Calculated properties

Crystal  Space group  Theory  Remark  Bulk modulus [GPa]
HgNaLiF6  P312  SevenNet-0 (machine-learned potential)  doubtful: it relaxed to a cell whose proportions differ from the given one's by over 8%  33
Sr4Ag3LiAs4  I-42m  SOGGA  -  53
Ga2Te3  Cc  PET-OMAD-S (machine-learned potential)  -  27
Fe8Pd  I4/mmm  DFT (PBEsol)  -  168
HgBaNaSb  F-43m  PET-OMAD-S (machine-learned potential)  -  28
SnInCu  Ima2  DFT (PBEsol)  -  76
ScIrSi3  I4mm  PET-OMat-S (machine-learned potential)  -  128
Ga4Al2PAs5  Pmm2  PET-MAD-S 1.6 (machine-learned potential)  -  68
WMnF6  R-3  PET-OMat-S (machine-learned potential)  -  13
Bi2Ga3CuSe2  P-4m2  HSE06 hybrid DFT  -  51
MgSeO4  Pmn2_1  DFT (PBEsol)  -  69
RhClIBr  C2  optB88-vdW  -  22
Pd3V2Nb  P4/mmm  MACE-MPA-0 (machine-learned potential)  -  187
RhRbCs2F6  R-3  DFT (PBEsol)  -  37
AlCsC2S6  R-3  DFT (PBEsol)  -  29
ordered In0.8Ga0.2Sb  Imm2  PET-OMAD-S (machine-learned potential)  -  41
AlZrC2  P4/mmm  HSE06 hybrid DFT  -  191
SnLiCsCl6  P312  DFT (PBEsol)  -  14
Au2AgNa3F6  C2/m  r2SCAN meta-GGA  -  46
TaHf3C4  Pmmm  DFT (PBEsol)  -  273
Ag2Hf  P4/nmm  HSE06 hybrid DFT  -  98
AgAuYIn  F-43m  DFT-LDA  -  111
Sr2Pd  I4/mmm  DFT (PBEsol)  -  25
HgSrKAs  F-43m  PET-MAD-S 1.6 (machine-learned potential)  -  31
Pd4Zr3Sb4  I-42m  PET-OMAD-S (machine-learned potential)  -  104
MnCo2Sn4  R-3m  DFT (PBEsol)  -  130
TaTi6SiC4  P-6m2  DFT (PBEsol)  -  193
GaIn4P2Sb3  R3m  PET-OMat-S (machine-learned potential)  -  43
MoTa2Zr  P4/mmm  EAM (force field)  doubtful: it relaxed to a cell whose proportions differ from the given one's by over 8%  177
Ge4S6SeTe  R3m  PET-OMat-S (machine-learned potential)  -  47
Ag2RbCsBrCl3  Cm  DFT (PBEsol)  -  18
AuPdZr4  Cmmm  HSE06 hybrid DFT  -  128